DFT results

compound  symmetry  system  functional  remark  result
PtLuSi  Pnma, No. 62  r²SCAN geometry, b < a < c setting  r²SCAN with spin–orbit coupling  -  mean Fermi velocity vF 5.69 ×10⁵ m/s
clean Ru(0001)  -  reaction Ru(dmbd)(CO)3 → Ru(dmbd)(CO)2* + CO* (Ru(dmbd)(CO)3 = tricarbonyl(2,3-dimethylbutadiene)ruthenium) at a full inhibitor layer of acetylacetone (enol) (bound by Hacac → C5H7O2* + ½ H2; 2.5 per nm²), slab cell with a surface area of 1.57 nm²  r²SCAN+rVV10  the inhibitors move aside, over an unknown barrier  Bader charge on the reacting C atom in the transition state 0.57 e
aqueous cleavage of the Si-Cl bond of Si(SiH3)3-Cl (a cluster model of silicon after a halogen's etch) by water (helped by F⁻)  -  direct mechanism with no adduct intermediate, 3 additional explicit waters, etchant concentration 1 mol/L  ωB97M-V/SMD//B3LYP-D4  this method missed its lab check  free energy of the pre-reaction complex with respect to the isolated reactants at 25 °C 24.2 kJ mol⁻¹; product-complex free energy at 25 °C, referenced to the free reactants -14.5 kJ mol⁻¹
theta-Al2O3  -  vacancy–vacancy defect pair (VAl–VO), charge 0, spin 1/2, on the Al site with 4 O at a mean 1.77 Å and the O site with 3 Al at a mean 1.83 Å, about Cs symmetry, nucleus: Al with 4 O at 1.75 to 1.80 Å, 4.32 Å from the atom with the most spin, mean of 2 alike  hybrid DFT (HSE06)  the isotropic part lacks core polarization  smallest-magnitude principal value of the ²⁷Al hyperfine tensor 0.24 MHz; intermediate-magnitude principal value of the ²⁷Al hyperfine tensor 0.30 MHz; largest-magnitude principal value of the ²⁷Al hyperfine tensor 1.25 MHz